With r2SCAN+rVV10, we obtain for Rh₂SnSb (rhodium tin antimonide) [Pmc2₁, orthorhombic] a bulk elastic modulus of 152 GPa.